First-principles data

rev-vdW-DF2 gives the (001) surface of PtSeTe (P21/m) (13.6 Å film) (remark: doubtful: it includes the strain energy of another functional's geometry) a surface energy γ of 0.85 J/m2. DFT (r2SCAN) predicts that neutral Hᵢ in MoW₄Ta₂ (R3̄m) (28 atoms per supercell) has a largest atomic shift in the host crystal of 0.063 Å. rev-vdW-DF2 predicts that RuTa₈ (I4/mmm) has an average DOS within approximately ±0.2 eV of the Fermi level of 1.011 states/eV per atom. DFT-PBEsol gives CuNiBa₆ (P3̄1c) a lowest zone-centre optic mode frequency (negative when imaginary) of 26.42 cm⁻¹. rMS-RPBEl predicts that tavorite-type HFeSO5 (C2/c) (remark: not the ground state) has a calculated widest band gap in the vicinity of the Fermi level of 0.555 eV and a calculated E_LUMO − E_HOMO of 0.555 eV. r²SCAN+rVV10 gives MoW₂Se₂Te₄ (P3m1) a lattice parameter a of 3.457 Å and a c lattice constant of 21.53 Å. DFT (r2SCAN) gives TaMoAs₃ (C2/m) a heat of formation of -0.34 eV/atom. DFT (r2SCAN) predicts that neutral Vac_Pt (site 5 of 5) in Au₃Pt₁₂V (P4/mmm) (32 atoms per supercell) has an average DOS within approximately ±0.4 eV of the Fermi level of 1.028 states/eV per atom. r²SCAN+rVV10 gives Se_Mg in MgCN₂ (R3̄m) (25% Se substitution) a calculated widest band gap in the vicinity of the Fermi level of 1.274 eV and a calculated E_LUMO − E_HOMO of 1.274 eV. DFT (r2SCAN) gives Mn_Cr in CrMoNb₆ (I4/mmm) (1 of 4 replaced) an average DOS within approximately ±0.4 eV of the Fermi level of 1.061 states/eV per atom. hybrid DFT (HSE06) predicts that ZnCd₅Se₅Te (P3) has a calculated widest band gap in the vicinity of the Fermi level of 1.502 eV and a calculated E_LUMO − E_HOMO of 1.502 eV. DFT (r2SCAN) predicts that the (001) surface of Pb2CdS3 (Immm) (18.2 Å film) has an ionisation energy of 4.47 eV. DFT (r2SCAN) gives Sn₄FeMn(100) surface (I422) (12.9 Å thick layer) (remark: doubtful) an E_vac − E_F of 4.33 eV. hybrid DFT (HSE06) predicts that InPdPtCa (F4̄3m) has a calculated band gap E_g of 0.00 eV. DFT (r2SCAN) predicts that Ru₇Lu₄Ge₆ (Im3̄m) has an average DOS within approximately ±0.4 eV of the Fermi level of 0.713 states/eV per atom. hybrid DFT (HSE06) gives CuBa₂LiP₂(112̄0) surface (P6̄m2) (6.4 Å thick layer) a calculated min. direct gap of 1.149 eV.